DFT results

NbRh [P2/m]; LAK (remark: not checked against measurements; the lattice has imaginary phonons at 295 K in one or more functionals); product ρλ of resistivity and mean free path (constant mean free path, xx, along a): 6.84 ×10⁻¹⁶ Ω m²; product ρλ of resistivity and mean free path (constant mean free path, yy, along b): 6.54 ×10⁻¹⁶ Ω m²; product ρλ of resistivity and mean free path (constant mean free path, zz): 12.0 ×10⁻¹⁶ Ω m²; product ρλ of resistivity and mean free path (constant mean free path, xz): -0.340 ×10⁻¹⁶ Ω m²; product ρλ of resistivity and mean free path (constant mean free path, averaged over directions): 7.84 ×10⁻¹⁶ Ω m²
Au2SnY2 [P4_2/mnm], r2SCAN structure; DFT-HSE06; product ρλ of resistivity and mean free path (constant mean free path, along a): 43.8 ×10⁻¹⁶ Ω m²; product ρλ of resistivity and mean free path (constant mean free path, along c): 16.9 ×10⁻¹⁶ Ω m²; product ρλ of resistivity and mean free path (constant mean free path, from the conductivity's mean over directions): 28.6 ×10⁻¹⁶ Ω m²
Ca2GePd3 [R-3m], r2SCAN structure; LAK; product ρλ of resistivity and mean free path (constant mean free path, along a): 33.0 ×10⁻¹⁶ Ω m²; product ρλ of resistivity and mean free path (constant mean free path, along c): 16.9 ×10⁻¹⁶ Ω m²; product ρλ of resistivity and mean free path (constant mean free path, from the conductivity's mean over directions): 25.0 ×10⁻¹⁶ Ω m²
Ca3Pd [Pnma], r2SCAN structure, axes c < a < b; LAK; product ρλ of resistivity and mean free path (constant mean free path, along a): 24.8 ×10⁻¹⁶ Ω m²; product ρλ of resistivity and mean free path (constant mean free path, along b): 31.6 ×10⁻¹⁶ Ω m²; product ρλ of resistivity and mean free path (constant mean free path, along c): 23.2 ×10⁻¹⁶ Ω m²; product ρλ of resistivity and mean free path (constant mean free path, from the conductivity's mean over directions): 26.1 ×10⁻¹⁶ Ω m²
LaZn4 [Cmcm], r2SCAN structure, axes c < a < b; r2SCAN + SOC; product ρλ of resistivity and mean free path (constant mean free path, along a): 19.6 ×10⁻¹⁶ Ω m²; product ρλ of resistivity and mean free path (constant mean free path, along b): 19.0 ×10⁻¹⁶ Ω m²; product ρλ of resistivity and mean free path (constant mean free path, along c): 14.1 ×10⁻¹⁶ Ω m²; product ρλ of resistivity and mean free path (constant mean free path, from the conductivity's mean over directions): 17.2 ×10⁻¹⁶ Ω m²
Al3Os2 [I4/mmm]; DFT-PBEsol (remark: not checked against measurements); product ρλ of resistivity and mean free path (constant mean free path, along a): 11.6 ×10⁻¹⁶ Ω m²; product ρλ of resistivity and mean free path (constant mean free path, along c): 38.0 ×10⁻¹⁶ Ω m²; product ρλ of resistivity and mean free path (constant mean free path, averaged over directions): 15.1 ×10⁻¹⁶ Ω m²
CoGe2Y [Cmcm], r2SCAN structure, axes c < a < b; DFT-PBEsol; product ρλ of resistivity and mean free path (constant mean free path, along a): 11.5 ×10⁻¹⁶ Ω m²; product ρλ of resistivity and mean free path (constant mean free path, along b): 34.7 ×10⁻¹⁶ Ω m²; product ρλ of resistivity and mean free path (constant mean free path, along c): 9.25 ×10⁻¹⁶ Ω m²; product ρλ of resistivity and mean free path (constant mean free path, from the conductivity's mean over directions): 13.4 ×10⁻¹⁶ Ω m²
HfMoGe [Pnma], r2SCAN structure, axes b < a < c; DFT-HSE06; product ρλ of resistivity and mean free path (constant mean free path, along a): 24.5 ×10⁻¹⁶ Ω m²; product ρλ of resistivity and mean free path (constant mean free path, along b): 30.0 ×10⁻¹⁶ Ω m²; product ρλ of resistivity and mean free path (constant mean free path, along c): 22.8 ×10⁻¹⁶ Ω m²; product ρλ of resistivity and mean free path (constant mean free path, from the conductivity's mean over directions): 25.4 ×10⁻¹⁶ Ω m²
CdHf2 [I4/mmm], r2SCAN structure; DFT-PBEsol; product ρλ of resistivity and mean free path (constant mean free path, along a): 14.0 ×10⁻¹⁶ Ω m²; product ρλ of resistivity and mean free path (constant mean free path, along c): 21.9 ×10⁻¹⁶ Ω m²; product ρλ of resistivity and mean free path (constant mean free path, from the conductivity's mean over directions): 16.0 ×10⁻¹⁶ Ω m²
Li2Pt [P6/mmm], r2SCAN structure; DFT-r2SCAN (remark: the lattice has imaginary phonons at 295 K in one or more functionals); product ρλ of resistivity and mean free path (constant mean free path, along a): 26.2 ×10⁻¹⁶ Ω m²; product ρλ of resistivity and mean free path (constant mean free path, along c): 6.70 ×10⁻¹⁶ Ω m²; product ρλ of resistivity and mean free path (constant mean free path, from the conductivity's mean over directions): 13.3 ×10⁻¹⁶ Ω m²
CrB-type GeSr, r2SCAN structure, axes c < a < b; DFT-PBEsol; product ρλ of resistivity and mean free path (constant mean free path, along a): 35.9 ×10⁻¹⁶ Ω m²; product ρλ of resistivity and mean free path (constant mean free path, along b): 70.7 ×10⁻¹⁶ Ω m²; product ρλ of resistivity and mean free path (constant mean free path, along c): 21.9 ×10⁻¹⁶ Ω m²; product ρλ of resistivity and mean free path (constant mean free path, from the conductivity's mean over directions): 34.2 ×10⁻¹⁶ Ω m²
purple gold (Al2Au); DFT-HSE06 (remark: not checked against measurements); product ρλ of resistivity and mean free path (constant mean free path): 10.1 ×10⁻¹⁶ Ω m²
GaLi2Pt [F-43m]; RPBE (remark: not checked against measurements); product ρλ of resistivity and mean free path (constant mean free path): 9.02 ×10⁻¹⁶ Ω m²
FeTi [Pm-3m], r2SCAN structure; LAK; product ρλ of resistivity and mean free path (constant mean free path): 24.9 ×10⁻¹⁶ Ω m²
CaIr3Si7 [R-3c], r2SCAN structure; DFT-r2SCAN; product ρλ of resistivity and mean free path (constant mean free path, along a): 26.7 ×10⁻¹⁶ Ω m²; product ρλ of resistivity and mean free path (constant mean free path, along c): 49.0 ×10⁻¹⁶ Ω m²; product ρλ of resistivity and mean free path (constant mean free path, from the conductivity's mean over directions): 31.5 ×10⁻¹⁶ Ω m²
HgPPd5 [P4/mmm], r2SCAN structure; DFT-r2SCAN; product ρλ of resistivity and mean free path (constant mean free path, along a): 14.5 ×10⁻¹⁶ Ω m²; product ρλ of resistivity and mean free path (constant mean free path, along c): 12.9 ×10⁻¹⁶ Ω m²; product ρλ of resistivity and mean free path (constant mean free path, from the conductivity's mean over directions): 13.9 ×10⁻¹⁶ Ω m²
La2Sn5 [Cmmm], r2SCAN structure, axes a < c < b; LAK; product ρλ of resistivity and mean free path (constant mean free path, along a): 21.5 ×10⁻¹⁶ Ω m²; product ρλ of resistivity and mean free path (constant mean free path, along b): 43.4 ×10⁻¹⁶ Ω m²; product ρλ of resistivity and mean free path (constant mean free path, along c): 23.4 ×10⁻¹⁶ Ω m²; product ρλ of resistivity and mean free path (constant mean free path, from the conductivity's mean over directions): 26.7 ×10⁻¹⁶ Ω m²
As4Mo5 [I4/m], r2SCAN structure; DFT-r2SCAN; product ρλ of resistivity and mean free path (constant mean free path, along a): 38.2 ×10⁻¹⁶ Ω m²; product ρλ of resistivity and mean free path (constant mean free path, along c): 9.44 ×10⁻¹⁶ Ω m²; product ρλ of resistivity and mean free path (constant mean free path, from the conductivity's mean over directions): 18.9 ×10⁻¹⁶ Ω m²
HfRuGe [P-62m], r2SCAN structure; r2SCAN + SOC; product ρλ of resistivity and mean free path (constant mean free path, along a): 56.6 ×10⁻¹⁶ Ω m²; product ρλ of resistivity and mean free path (constant mean free path, along c): 7.13 ×10⁻¹⁶ Ω m²; product ρλ of resistivity and mean free path (constant mean free path, from the conductivity's mean over directions): 17.1 ×10⁻¹⁶ Ω m²
HfRe2 [P63/mmc], r2SCAN structure; DFT-HSE06; product ρλ of resistivity and mean free path (constant mean free path, along a): 13.7 ×10⁻¹⁶ Ω m²; product ρλ of resistivity and mean free path (constant mean free path, along c): 10.9 ×10⁻¹⁶ Ω m²; product ρλ of resistivity and mean free path (constant mean free path, from the conductivity's mean over directions): 12.6 ×10⁻¹⁶ Ω m²
P2Pd15 [R-3], r2SCAN structure; DFT-HSE06; product ρλ of resistivity and mean free path (constant mean free path, along a): 22.4 ×10⁻¹⁶ Ω m²; product ρλ of resistivity and mean free path (constant mean free path, along c): 24.9 ×10⁻¹⁶ Ω m²; product ρλ of resistivity and mean free path (constant mean free path, from the conductivity's mean over directions): 23.2 ×10⁻¹⁶ Ω m²
Cu2Sb2Sr [P4/nmm], r2SCAN structure; DFT-PBEsol; product ρλ of resistivity and mean free path (constant mean free path, along a): 15.0 ×10⁻¹⁶ Ω m²; product ρλ of resistivity and mean free path (constant mean free path, along c): 47.6 ×10⁻¹⁶ Ω m²; product ρλ of resistivity and mean free path (constant mean free path, from the conductivity's mean over directions): 19.5 ×10⁻¹⁶ Ω m²
LaZn2 [Imma], r2SCAN structure, axes a < c < b; DFT-PBEsol; product ρλ of resistivity and mean free path (constant mean free path, along a): 13.7 ×10⁻¹⁶ Ω m²; product ρλ of resistivity and mean free path (constant mean free path, along b): 13.0 ×10⁻¹⁶ Ω m²; product ρλ of resistivity and mean free path (constant mean free path, along c): 15.8 ×10⁻¹⁶ Ω m²; product ρλ of resistivity and mean free path (constant mean free path, from the conductivity's mean over directions): 14.1 ×10⁻¹⁶ Ω m²
BNbRu [Pmma], r2SCAN structure, axes b < c < a; DFT-PBEsol; product ρλ of resistivity and mean free path (constant mean free path, along a): 22.6 ×10⁻¹⁶ Ω m²; product ρλ of resistivity and mean free path (constant mean free path, along b): 7.85 ×10⁻¹⁶ Ω m²; product ρλ of resistivity and mean free path (constant mean free path, along c): 35.0 ×10⁻¹⁶ Ω m²; product ρλ of resistivity and mean free path (constant mean free path, from the conductivity's mean over directions): 15.0 ×10⁻¹⁶ Ω m²
Al9Rh2 [P2_1/c], r2SCAN structure, axes a < b < c; DFT-PBEsol; product ρλ of resistivity and mean free path (constant mean free path, from the conductivity's mean over directions): 25.2 ×10⁻¹⁶ Ω m²
Li2AgSn [F-43m]; DFT-r2SCAN (remark: not checked against measurements); product ρλ of resistivity and mean free path (constant mean free path): 12.2 ×10⁻¹⁶ Ω m²
IrZr2 [I4/mcm], r2SCAN structure; DFT-r2SCAN (remark: the lattice has imaginary phonons at 295 K in one or more functionals); product ρλ of resistivity and mean free path (constant mean free path, along a): 14.7 ×10⁻¹⁶ Ω m²; product ρλ of resistivity and mean free path (constant mean free path, along c): 13.4 ×10⁻¹⁶ Ω m²; product ρλ of resistivity and mean free path (constant mean free path, from the conductivity's mean over directions): 14.2 ×10⁻¹⁶ Ω m²
Ag2LaSi2 [I4/mmm], r2SCAN structure; r2SCAN + SOC; product ρλ of resistivity and mean free path (constant mean free path, along a): 21.6 ×10⁻¹⁶ Ω m²; product ρλ of resistivity and mean free path (constant mean free path, along c): 18.6 ×10⁻¹⁶ Ω m²; product ρλ of resistivity and mean free path (constant mean free path, from the conductivity's mean over directions): 20.5 ×10⁻¹⁶ Ω m²
ZrOs2 [P63/mmc], r2SCAN structure; DFT-r2SCAN; product ρλ of resistivity and mean free path (constant mean free path, along a): 20.1 ×10⁻¹⁶ Ω m²; product ρλ of resistivity and mean free path (constant mean free path, along c): 11.3 ×10⁻¹⁶ Ω m²; product ρλ of resistivity and mean free path (constant mean free path, from the conductivity's mean over directions): 15.9 ×10⁻¹⁶ Ω m²
Pt3O4 [Pm-3n], r2SCAN structure; r2SCAN + SOC; product ρλ of resistivity and mean free path (constant mean free path): 17.9 ×10⁻¹⁶ Ω m²
GeLi [I4_1/a], r2SCAN structure; LAK (remark: its Fermi surface is small, so slight doping could change this greatly); product ρλ of resistivity and mean free path (constant mean free path, along a): 313 ×10⁻¹⁶ Ω m²; product ρλ of resistivity and mean free path (constant mean free path, along c): 378 ×10⁻¹⁶ Ω m²; product ρλ of resistivity and mean free path (constant mean free path, from the conductivity's mean over directions): 332 ×10⁻¹⁶ Ω m²
Hg2Na3 [P4_2/mnm], r2SCAN structure; DFT-PBEsol; product ρλ of resistivity and mean free path (constant mean free path, along a): 35.2 ×10⁻¹⁶ Ω m²; product ρλ of resistivity and mean free path (constant mean free path, along c): 17.2 ×10⁻¹⁶ Ω m²; product ρλ of resistivity and mean free path (constant mean free path, from the conductivity's mean over directions): 26.1 ×10⁻¹⁶ Ω m²